2H-stacked MoTe2 (P63/mmc) in which rhenium substitutes for 2% of the molybdenum atoms (impurity density 2.6×10²⁰ cm⁻³), bulk layered, fixed cell of the undoped crystal (r2SCAN+rVV10), periodic neutral dopants, C2v site, SOC excluded
functional: r2SCAN on r2SCAN+rVV10 geometries
remark: not checked against measurements; another form is close in energy, and other methods may prefer it
CB velocity ratio (doped/undoped, corrected for zone folding, at the EF expected for 1 e⁻ per dopant): 0.97
Bloch character of the unfolded conduction band at the filling level for one electron per dopant atom: 94 %
Re contribution to the conduction band at the energy reached by filling it with one electron per dopant: 2.3 %
conduction-band character from the original atom on the dopant site before substitution, at the one-electron-per-dopant Fermi level: 1.6 %

bulk InAs (F-43m) in which Sn substitutes for 6.25% of the As (N_Sn = 1.1×10²¹ cm⁻³), periodic dopant array, charge state q = 0, cell fixed to the undoped r2SCAN+rVV10 lattice, no SOC
functional: LAK on r2SCAN geometries
remark: not checked against measurements; the band is ill-defined at some k-points; the mass is rough, as the band is strongly mixed
folding-corrected band slope dE/dk at the Fermi surface relative to the undoped band's: 1.04

Si3Ge (space group P-4m2) in which In replaces 0.521% of the Si atoms (1.9×10²⁰ cm⁻³), chemically ordered alloy, supercell of neutral dopants, mm2 dopant site with 2 Si and 2 Ge nearest neighbors, lattice constants from undoped r2SCAN, SOC not included
functional: TASK on r2SCAN geometries
remark: not checked against measurements; another form is close in energy, and other methods may prefer it; the mass is rough, as the band is strongly mixed
folding-corrected band slope dE/dk at the Fermi surface relative to the undoped band's: 0.92

tantalum-doped Zn2SnO4 (P4122) (Ta on 6.25% of Sn sites, 7.7 × 10²⁰ Ta atoms per cm³), neutral dopants arranged periodically, fixed undoped r2SCAN cell, without spin-orbit interaction
functional: DFT-r2SCAN
remark: not checked against measurements
folding-corrected band slope dE/dk at the Fermi surface relative to the undoped band's: 0.98
spectral weight retained by the unfolded band at EF: 98 %
Ta character of the band at the Fermi surface: 0.6 %
projected weight of the undoped band on the atom to be replaced, at the Fermi surface: 1.3 %

InN:Sn (P6₃mc) with [Sn] = 8.9×10²⁰ cm⁻³ (2.78% of In sites), neutral dopants arranged periodically, fixed undoped r2SCAN cell, without spin-orbit interaction
functional: TASK on r2SCAN geometries
remark: not checked against measurements
folding-corrected band slope dE/dk at the Fermi surface relative to the undoped band's: 1
spectral weight retained by the unfolded band at EF: 98 %
Sn character of the band at the Fermi surface: 1.7 %
projected weight of the undoped band on the atom to be replaced, at the Fermi surface: 1.1 %

InAlP2 (space group P-4m2) in which Zn replaces 3.12% of the In atoms (3.4×10²⁰ cm⁻³), non-SOC calculation, ordered alloy host at its undoped r2SCAN lattice constants, periodic neutral impurity array
functional: LAK on r2SCAN geometries
remark: not checked against measurements
folding-corrected band slope dE/dk at the Fermi surface relative to the undoped band's: 0.97
spectral weight retained by the unfolded band at EF: 85 %
Zn character of the band at the Fermi surface: 3.0 %
projected weight of the undoped band on the atom to be replaced, at the Fermi surface: 0.5 %

heavily doped InAs (F-43m) with 3.12% substitution of In by Y ([Y] = 5.6×10²⁰ cm⁻³), periodic dopant array, charge state q = 0, cell fixed to the undoped r2SCAN+rVV10 lattice, no SOC
functional: LAK on r2SCAN geometries
remark: not checked against measurements
CB velocity ratio (doped/undoped, corrected for zone folding, at the EF expected for 1 e⁻ per dopant): 0.95
Bloch character of the unfolded conduction band at the filling level for one electron per dopant atom: 88 %
Y contribution to the conduction band at the energy reached by filling it with one electron per dopant: 2.1 %
conduction-band character from the original atom on the dopant site before substitution, at the one-electron-per-dopant Fermi level: 1.9 %

heavily doped SiGe (F-43m) with 1.56% substitution of Ge by Zn ([Zn] = 3.7×10²⁰ cm⁻³), non-SOC calculation, ordered alloy host at its undoped r2SCAN lattice constants, periodic neutral impurity array
functional: DFT-r2SCAN
remark: not checked against measurements; the mass is rough, as the band is strongly mixed
folding-corrected band slope dE/dk at the Fermi surface relative to the undoped band's: 0.90

2H-stacked MoS2 (P63/mmc) in which nitrogen substitutes for 1.56% of the sulfur atoms (impurity density 5.8×10²⁰ cm⁻³), layered bulk, neutral dopants in a periodic supercell, undoped r2SCAN+rVV10 lattice parameters, without SOC
functional: TASK on r2SCAN+rVV10 geometries
remark: not checked against measurements; the mass is rough, as the band is strongly mixed
folding-corrected band slope dE/dk at the Fermi surface relative to the undoped band's: 0.84

heavily doped InSb (F-43m) with 3.12% substitution of In by Sn ([Sn] = 4.5×10²⁰ cm⁻³), periodic dopant array, charge state q = 0, cell fixed to the undoped r2SCAN+rVV10 lattice, no SOC
functional: HSE06 on r2SCAN geometries
remark: not checked against measurements
folding-corrected band slope dE/dk at the Fermi surface relative to the undoped band's: 1.08
spectral weight retained by the unfolded band at EF: 95 %
Sn character of the band at the Fermi surface: 8.5 %
projected weight of the undoped band on the atom to be replaced, at the Fermi surface: 1.7 %

bulk InP (F-43m) in which Y substitutes for 6.25% of the In (N_Y = 1.2×10²¹ cm⁻³), periodic dopant array, charge state q = 0, cell fixed to the undoped r2SCAN+rVV10 lattice, no SOC
functional: DFT-r2SCAN
remark: not checked against measurements
CB velocity ratio (doped/undoped, corrected for zone folding, at the EF expected for 1 e⁻ per dopant): 0.96
Bloch character of the unfolded conduction band at the filling level for one electron per dopant atom: 79 %
Y contribution to the conduction band at the energy reached by filling it with one electron per dopant: 4.5 %
conduction-band character from the original atom on the dopant site before substitution, at the one-electron-per-dopant Fermi level: 3.7 %

C_N-doped cubic BN (F-43m) at 6.25% N-site occupancy (5.3×10^21 cm^-3), neutral dopants arranged periodically, fixed undoped r2SCAN cell, without spin-orbit interaction
functional: LAK on r2SCAN geometries
remark: not checked against measurements; the mass is rough, as the band is strongly mixed
folding-corrected band slope dE/dk at the Fermi surface relative to the undoped band's: 0.96

2H-stacked MoTe2 (P63/mmc) in which iodine substitutes for 1% of the tellurium atoms (impurity density 2.6×10²⁰ cm⁻³), layered bulk, neutral dopants in a periodic supercell, undoped r2SCAN+rVV10 lattice parameters, without SOC
functional: r2SCAN on r2SCAN+rVV10 geometries
remark: not checked against measurements
folding-corrected band slope dE/dk at the Fermi surface relative to the undoped band's: 1
spectral weight retained by the unfolded band at EF: 96 %
I character of the band at the Fermi surface: 0.3 %
projected weight of the undoped band on the atom to be replaced, at the Fermi surface: 0.2 %

Zn2SnO4 (P4122) with Cl on 3.12% of the O sites (1.5×10²¹ cm⁻³), periodic array of neutral dopants, site beside 3 Zn and 1 Sn, at the undoped r2SCAN lattice, site symmetry 1, no spin-orbit coupling
functional: DFT-r2SCAN
remark: not checked against measurements
folding-corrected band slope dE/dk at the Fermi surface relative to the undoped band's: 0.98
spectral weight retained by the unfolded band at EF: 96 %
Cl character of the band at the Fermi surface: 2.0 %
projected weight of the undoped band on the atom to be replaced, at the Fermi surface: 1.7 %

monoclinic Ga2O3 (β phase, C2/m) with a substitutional La density of 6.3×10²⁰/cm³ (1.67% of the Ga lattice sites), periodic supercell, dopant charge state q = 0, site next to 6 O, undoped r2SCAN cell parameters, SOC not included
functional: LAK on r2SCAN geometries
remark: not checked against measurements
CB velocity ratio (doped/undoped, corrected for zone folding, at the EF expected for 1 e⁻ per dopant): 0.99
Bloch character of the unfolded conduction band at the filling level for one electron per dopant atom: 96 %
La contribution to the conduction band at the energy reached by filling it with one electron per dopant: 0.2 %
conduction-band character from the original atom on the dopant site before substitution, at the one-electron-per-dopant Fermi level: 0.9 %

InN:Te (P6₃mc) with [Te] = 4.5×10²⁰ cm⁻³ (1.39% of N sites), neutral dopants arranged periodically, fixed undoped r2SCAN cell, without spin-orbit interaction
functional: TASK on r2SCAN geometries
remark: not checked against measurements
folding-corrected band slope dE/dk at the Fermi surface relative to the undoped band's: 1
spectral weight retained by the unfolded band at EF: 97 %
Te character of the band at the Fermi surface: 0.7 %
projected weight of the undoped band on the atom to be replaced, at the Fermi surface: 0.9 %

bulk ZnTe (F-43m) in which Br substitutes for 6.25% of the Te (N_Br = 1.1×10²¹ cm⁻³), periodic dopant array, charge state q = 0, cell fixed to the undoped r2SCAN+rVV10 lattice, no SOC
functional: DFT-r2SCAN
remark: not checked against measurements; the band is ill-defined at some k-points; the mass is rough, as the band is strongly mixed
folding-corrected band slope dE/dk at the Fermi surface relative to the undoped band's: 0.90

InGaZnO4 (R3m) doped with titanium to 4.9×10²⁰ atoms/cm³ (4% of the zinc sites), non-SOC calculation, crystal with distinct Ga and Zn layers, ordered array of charge-neutral dopants, undoped lattice constants from r2SCAN
functional: LAK on r2SCAN geometries
remark: not checked against measurements
folding-corrected band slope dE/dk at the Fermi surface relative to the undoped band's: 0.97
spectral weight retained by the unfolded band at EF: 97 %
Ti character of the band at the Fermi surface: 0.5 %
projected weight of the undoped band on the atom to be replaced, at the Fermi surface: 0.3 %

2H-WSe2 (P63/mmc) with Br on 1% of the Se sites (3.2×10²⁰ cm⁻³), bulk layered crystal, periodic array of neutral dopants, at the undoped r2SCAN+rVV10 lattice, no spin-orbit coupling
functional: LAK on r2SCAN+rVV10 geometries
remark: not checked against measurements
folding-corrected band slope dE/dk at the Fermi surface relative to the undoped band's: 0.84
spectral weight retained by the unfolded band at EF: 71 %
Br character of the band at the Fermi surface: 2.9 %
projected weight of the undoped band on the atom to be replaced, at the Fermi surface: 0.4 %

InAlP2:O (space group P-4m2) with O substituting 1.56% of P, [O_P] = 3.4×10²⁰ cm⁻³, non-SOC calculation, ordered alloy host at its undoped r2SCAN lattice constants, periodic neutral impurity array
functional: TASK on r2SCAN geometries
remark: not checked against measurements
CB velocity ratio (doped/undoped, corrected for zone folding, at the EF expected for 1 e⁻ per dopant): 0.83
Bloch character of the unfolded conduction band at the filling level for one electron per dopant atom: 100 %
O contribution to the conduction band at the energy reached by filling it with one electron per dopant: 0.8 %
conduction-band character from the original atom on the dopant site before substitution, at the one-electron-per-dopant Fermi level: 0.7 %

heavily doped InSb (F-43m) with 3.12% substitution of In by Si ([Si] = 4.5×10²⁰ cm⁻³), periodic dopant array, charge state q = 0, cell fixed to the undoped r2SCAN+rVV10 lattice, no SOC
functional: DFT-r2SCAN
remark: not checked against measurements
folding-corrected band slope dE/dk at the Fermi surface relative to the undoped band's: 1.02
spectral weight retained by the unfolded band at EF: 95 %
Si character of the band at the Fermi surface: 5.8 %
projected weight of the undoped band on the atom to be replaced, at the Fermi surface: 1.7 %

heavily tantalum-doped β-Ga2O3 (C2/m) with dopants occupying 4.17% of the gallium sites (1.6×10²¹ atoms/cm³), r2SCAN cell dimensions of the dopant-free crystal, periodic neutral dopants on 6-coordinate sites with O ligands, local point group m, spin-orbit effects excluded
functional: LAK on r2SCAN geometries
remark: not checked against measurements
folding-corrected band slope dE/dk at the Fermi surface relative to the undoped band's: 0.96
spectral weight retained by the unfolded band at EF: 95 %
Ta character of the band at the Fermi surface: 2.4 %
projected weight of the undoped band on the atom to be replaced, at the Fermi surface: 2.1 %

Ta-doped α-Ga2O3 (R-3c) with 6.25% of the Ga sites substituted (2.6×10²¹ cm⁻³), neutral dopants arranged periodically, fixed undoped r2SCAN cell, without spin-orbit interaction
functional: DFT-r2SCAN
remark: not checked against measurements; dopant states pin the Fermi level, so the carrier count is an estimate
band velocity relative to the undoped band's (corrected for the array's band folding, conduction band, at the level that 0.5 electrons per dopant would reach): 0.92
spectral weight kept by the unfolded band (conduction band, at the level that 0.5 electrons per dopant would reach): 90 %
share of the band on Ta (conduction band, at the level that 0.5 electrons per dopant would reach): 5.3 %
share of the band on the replaced atom before doping (conduction band, at the level that 0.5 electrons per dopant would reach): 3.2 %

O-doped 2H-MoS2 (P63/mmc, 6.25% of S sites substituted, 2.3×10²¹ cm⁻³), layered bulk, neutral dopants in a periodic supercell, undoped r2SCAN+rVV10 lattice parameters, without SOC
functional: r2SCAN on r2SCAN+rVV10 geometries
remark: not checked against measurements
CB velocity ratio (doped/undoped, corrected for zone folding, at the EF expected for 1 e⁻ per dopant): 0.79
Bloch character of the unfolded conduction band at the filling level for one electron per dopant atom: 92 %
O contribution to the conduction band at the energy reached by filling it with one electron per dopant: 2.0 %
conduction-band character from the original atom on the dopant site before substitution, at the one-electron-per-dopant Fermi level: 1.8 %

bulk ZnTe (F-43m) in which Li substitutes for 6.25% of the Zn (N_Li = 1.1×10²¹ cm⁻³), periodic dopant array, charge state q = 0, cell fixed to the undoped r2SCAN+rVV10 lattice, no SOC
functional: DFT-r2SCAN
remark: not checked against measurements
folding-corrected band slope dE/dk at the Fermi surface relative to the undoped band's: 0.94
spectral weight retained by the unfolded band at EF: 93 %
Li character of the band at the Fermi surface: 0.8 %
projected weight of the undoped band on the atom to be replaced, at the Fermi surface: 1.1 %

α-Ga2O3 (R-3c) with H on 2.08% of the O sites (1.3×10²¹ cm⁻³), periodic array of neutral dopants, at the undoped r2SCAN lattice, no spin-orbit coupling
functional: LAK on r2SCAN geometries
remark: not checked against measurements; the mass is rough, as the band is strongly mixed
folding-corrected band slope dE/dk at the Fermi surface relative to the undoped band's: 0.65

Cl-doped α-Ga2O3 (R-3c) with 4.17% of the O sites substituted (2.6×10²¹ cm⁻³), neutral dopants arranged periodically, fixed undoped r2SCAN cell, without spin-orbit interaction
functional: LAK on r2SCAN geometries
remark: not checked against measurements
folding-corrected band slope dE/dk at the Fermi surface relative to the undoped band's: 0.97
spectral weight retained by the unfolded band at EF: 95 %
Cl character of the band at the Fermi surface: 2.0 %
projected weight of the undoped band on the atom to be replaced, at the Fermi surface: 2.0 %

heavily vanadium-doped β-Ga2O3 (C2/m) with dopants occupying 8.33% of the gallium sites (3.2×10²¹ atoms/cm³), periodic supercell, dopant charge state q = 0, site next to 6 O, undoped r2SCAN cell parameters, SOC not included
functional: DFT-r2SCAN
remark: not checked against measurements
CB velocity ratio (doped/undoped, corrected for zone folding, at the EF expected for 1 e⁻ per dopant): 0.82
Bloch character of the unfolded conduction band at the filling level for one electron per dopant atom: 80 %
V contribution to the conduction band at the energy reached by filling it with one electron per dopant: 12 %
conduction-band character from the original atom on the dopant site before substitution, at the one-electron-per-dopant Fermi level: 4.0 %

rutile GeO2 (P42/mnm) containing 1.5×10²¹ cm⁻³ substitutional Sn on Ge sites (4.17% site fraction), neutral dopants arranged periodically, fixed undoped r2SCAN cell, without spin-orbit interaction
functional: LAK on r2SCAN geometries
remark: not checked against measurements
CB velocity ratio (doped/undoped, corrected for zone folding, at the EF expected for 1 e⁻ per dopant): 0.99
Bloch character of the unfolded conduction band at the filling level for one electron per dopant atom: 99 %
Sn contribution to the conduction band at the energy reached by filling it with one electron per dopant: 1.4 %
conduction-band character from the original atom on the dopant site before substitution, at the one-electron-per-dopant Fermi level: 2.4 %

GaN:In (P6₃mc) with [In] = 6.1×10²⁰ cm⁻³ (1.39% of Ga sites), neutral dopants arranged periodically, fixed undoped r2SCAN cell, without spin-orbit interaction
functional: DFT-r2SCAN
remark: not checked against measurements
CB velocity ratio (doped/undoped, corrected for zone folding, at the EF expected for 1 e⁻ per dopant): 0.99
Bloch character of the unfolded conduction band at the filling level for one electron per dopant atom: 99 %
In contribution to the conduction band at the energy reached by filling it with one electron per dopant: 1.6 %
conduction-band character from the original atom on the dopant site before substitution, at the one-electron-per-dopant Fermi level: 0.5 %

InGaZnO4 (R3m) with W on 6.25% of the Zn sites (7.7×10²⁰ cm⁻³), crystal with Ga and Zn in separate layers, periodic array of neutral dopants, at the undoped r2SCAN lattice, site symmetry 3m, no spin-orbit coupling
functional: DFT-r2SCAN
remark: not checked against measurements
folding-corrected band slope dE/dk at the Fermi surface relative to the undoped band's: 1
spectral weight retained by the unfolded band at EF: 98 %
W character of the band at the Fermi surface: 1.0 %
projected weight of the undoped band on the atom to be replaced, at the Fermi surface: 0.5 %

heavily tellurium-doped GaAlAs2 (P-4m2) with 6.25% arsenic-site substitution (1.4×10²¹ cm⁻³), non-SOC calculation, ordered alloy host at its undoped r2SCAN lattice constants, periodic neutral impurity array
functional: TASK on r2SCAN geometries
remark: not checked against measurements
folding-corrected band slope dE/dk at the Fermi surface relative to the undoped band's: 1
spectral weight retained by the unfolded band at EF: 98 %
Te character of the band at the Fermi surface: 4.2 %
projected weight of the undoped band on the atom to be replaced, at the Fermi surface: 2.5 %